Computed values

Crystal & Symmetry & System & lab value & Functional & Result \\
\hline
BiNi$_{2}$Te$_{3}$(0001) & P$\bar{3}$m1 & treated as non-magnetic & - & r2SCAN+rVV10 & γ$_{surf}$ 0.37 J/m2 \\
Cu$_{2}$CdSiTe$_{4}$ & I$\bar{4}$ & temperature: 300, mass of: Cd, mass: 200.6 & - & Boltzmann equation in r2SCAN, with Cd's mass set to 200.6 & average lattice thermal conductivity at room temperature (BTE, r2SCAN) with the atomic mass of one element changed 2.81 W m⁻¹ K⁻¹; largest eigenvalue of κ$_{lat}$ (r2SCAN, phonon BTE, T = 300 K, one element's mass altered) 2.93 W m⁻¹ K⁻¹; lowest directional κ$_{L}$ at room temperature (r2SCAN, phonon BTE, mass of one element altered) 2.57 W m⁻¹ K⁻¹; r2SCAN-BTE phonon thermal conductivity anisotropy factor (highest/lowest direction) at room temperature after changing the atomic mass of one element 1.14; mean phonon thermal conductivity of the isotopically pure crystal at room temperature from the Boltzmann transport equation in r2SCAN, with the mass of one element altered 2.86 W m⁻¹ K⁻¹; mean relative phonon linewidth at room temperature (BTE, r2SCAN, one element's mass changed) 2.07 % \\
filled skutterudite CeFe4P12 & - & - & - & DD-r2SCANH with spin-orbit coupling & E$_{g}$^dir − E$_{g}$ (DD-r2SCANH) 0.02 eV \\
2H-SnS2 & P-3m1 & - & bulk modulus 27.9 GPa & r2SCAN+rVV10 & B$_{0}$ 36 GPa \\
CdBe4Te5 & P-4m2 & - & - & r2SCAN+rVV10 & shear modulus μ 31 GPa; Young's modulus (Y) 78 GPa \\
Ti$_{6}$Ru$_{6}$AsP$_{5}$ & P$\bar{6}$2m & spin-orbit: if heavy & - & isotropic Eliashberg theory in r2SCAN & T$_{c}$ from the isotropic Eliashberg equations using r2SCAN with any SOC correction applied 29.5 K \\
Na$_{2}$InAlSn$_{4}$(001) & P2$_{1}$ & - & - & r2SCAN & γ$_{surf}$ 0.65 J/m2 \\
VFe$_{2}$Co & F$\bar{4}$3m & - & - & r2SCAN & net magnetization 1.44 μ_B/atom \\
ScZr4Os5 & R-3m & - & - & r2SCAN & density 13.05 g/cm³; ΔE vs. competing phases -1 meV per atom; cohesive energy per atom 7.36 eV/atom; density of states at the Fermi energy 0.20 per eV per atom \\
Sr$_{9}$O$_{7}$ & R$\bar{3}$m & - & - & PBEsol & mean atomic volume 20.2 Å3/atom \\
ZrCoSn & P$\bar{6}$2m & - & - & r2SCAN & density 8.44 g/cm³; ΔE vs. competing phases 20 meV per atom; cohesive energy per atom 5.00 eV/atom; density of states at the Fermi energy 0.22 per eV per atom \\
Pb$_{4}$Sn$_{2}$TaAsO$_{13}$ & P2$_{1}$ & - & - & r2SCAN & formation energy per atom -1.80 eV/atom \\